DFT results

Crystal; System; Method; Remark; Initial-state Ga 1s core-level shift (CLS) from the mean Ga binding energy in the defect-free film [eV]; Ga 1s binding energy shift in the initial-state approximation, relative to the same atom without the defect [eV]
amorphous InGaZnO4 (cooled at 270 K/ps); "Ga atom (bonded to 4 O; 3.71 Å from the defect) at an O vacancy (charge 0; the missing O was bonded to 1 In and 3 Zn; nearest metals In at 1.4 Å, Zn at 1.7 Å, Zn at 2.1 Å, Zn at 2.4 Å and Ga at 3.7 Å)"; DFT (r2SCAN); "not checked against measurements; a learned potential made the glass; with the core hole its sign may differ"; 0.33; 0.20